Compound & Symmetry & System & Theory & Remark & Result \\
\hline
WMo3Se4S4 & P3m1, #156 & - & r2SCAN+SOC & The undoped crystal's own electrons and holes change the coefficient by 10 μV/K or more up to 10¹⁸ per cm³ at 600 K and up to 10¹⁹ at 900 K, and the second set's often at heavier doping and lower temperature too. Those values hang on the gap, and on giving electrons and holes the same relaxation time. r2SCAN usually makes a gap too narrow. HSE06 gives these bands a gap of 0.90 eV & intrinsic Seebeck coefficient at 300 K with DOS scattering -102 μV K⁻¹ \\
HfTi3O8 & P-1, #2 & substitutional samarium on the hafnium site (SmHf), under the most favorable growth conditions for the defect & r2SCAN with HSE06 band edges & - & E_f(q = 0, EF = E_VBM) 2.84 eV; E_f(q = -1, EF = E_VBM) 3.81 eV \\
Na2PtSe2 & Cmc21, #36 & substitutional nitrogen on the selenium site (NSe), Wyckoff site 4a, x = 0, y = 0.05, z = 0.26 & HSE06 & - & ε(0/1-) − Ev 1.47 eV; Ec − ε(0/1-) 0.35 eV \\
SrMg3Ir & P4/nmm, #129 & - & r2SCAN & - & Vzz at the Ir nucleus -0.82 ×10²¹ V/m²; η of the EFG at Ir 0.00 \\
Co6RhPt & P-6m2, #187 & - & r2SCAN & - & Vzz at the Pt nucleus 0.58 ×10²¹ V/m²; η of the EFG at Pt 0.00 \\
Ce2S3F & Ibam, #72 & - & HSE06 & - & computed band gap 1.05 eV \\
LaInPO & R-3m, #166 & - & r2SCAN+SOC & - & thermoelectric power of the undoped crystal parallel to the c axis at 900 K 259 μV K⁻¹ \\
Sc3Au2Ga & P4/mmm, #123 & 197Au Mössbauer resonance & r2SCAN & - & quadrupole splitting (QS) at the Au site -0.01 mm/s \\
Co5IrPt6 & Immm, #71 & - & r2SCAN & - & Vzz at the Ir nucleus 5.61 ×10²¹ V/m²; η of the EFG at Ir 0.49; magnitude of the Ir quadrupole coupling constant 111 MHz; highest nuclear quadrupole resonance frequency of iridium 57.5 MHz \\
D022 VPd3 & I4/mmm & - & r2SCAN & - & rms vibrational amplitude of vanadium along a single axis at T = 298 K 0.077 Å; rms vibrational amplitude of palladium along a single axis at T = 298 K 0.078 Å \\
La2CuZnO6 & R-3, #148 & - & r2SCAN & - & elastic shear modulus 60.2 GPa; elastic modulus 161 GPa; A^U 0.19 \\
YTi6Sn4 & R-3m & - & r2SCAN & - & Curie transition temperature 232 K; MFA critical temperature Tc 340 K; TCW 340 K; magnon bandwidth 290 meV \\